Computed values

Crystal & System & Method & Remark & Result \\
\hline
(0001) surface of graphite & one impact of a neutral 42 eV Ar atom, incident along the normal, on a line that passes 0.08 Å from C at the top and 1.36 Å from C at the top, slab at 0 K, at the moment of the greatest force on the projectile & r²SCAN molecular dynamics & one trajectory, not a mean & force on the projectile 42.8 eV/Å; distance from the projectile to the nearest C atom 1.31 Å; depth of the projectile (below the host's highest atom, negative above it) -0.98 Å; kinetic energy of the projectile 14.13 eV \\
HfO$_{2}$($\bar{1}$11) (monoclinic, fluorinated, 18.3 F/nm²) & one impact of a neutral 35 eV Ar atom, incident along the normal, on a line that passes 1.14 Å from F 1.0 Å above the top and 1.30 Å from Hf 0.5 Å below the top, slab at 0 K, at the moment of the greatest force on the projectile & r²SCAN molecular dynamics & one trajectory, not a mean & force on the projectile 21.6 eV/Å; distance from the projectile to the nearest F atom 1.66 Å; depth of the projectile (below the host's highest atom, negative above it) -1.80 Å; kinetic energy of the projectile 24.77 eV \\
W(110) without adsorbates & one impact of a neutral 25 eV Ar atom, incident along the normal, on a line that passes 0.87 Å from W at the top and 0.84 Å from W 2.1 Å below the top, slab at 0 K, at the moment of the greatest force on the projectile & r²SCAN molecular dynamics & one trajectory, not a mean & force on the projectile 55.4 eV/Å; distance from the projectile to the nearest W atom 1.60 Å; depth of the projectile (below the host's highest atom, negative above it) -1.24 Å; kinetic energy of the projectile 6.94 eV \\
Pt(111) without adsorbates & one impact of a neutral 6.8 eV Xe atom, 30° off-normal incidence, aimed along a line 1.18 Å from one top-layer Pt atom and 1.58 Å from another, substrate temperature 0 K, at the instant of maximum force on the projectile & r²SCAN molecular dynamics & one trajectory, not a mean & force on the projectile 13.3 eV/Å; distance from the projectile to the nearest Pt atom 2.13 Å; depth of the projectile (below the host's highest atom, negative above it) -1.84 Å; kinetic energy of the projectile 2.51 eV \\
F-terminated Si(100)-(2×1) (one F per dimer atom) & one impact of a neutral 25 eV Ar atom, incident along the normal, aimed at a point 0.1 Å from the highest Si atom, on a line that passes 0.59 Å from F 1.5 Å above the top and 0.10 Å from Si at the top, slab at 0 K, at the moment of the greatest force on the projectile & r²SCAN molecular dynamics & one trajectory, not a mean & force on the projectile 26.4 eV/Å; distance from the projectile to the nearest F atom 1.59 Å; depth of the projectile (below the host's highest atom, negative above it) -2.63 Å; kinetic energy of the projectile 11.20 eV \\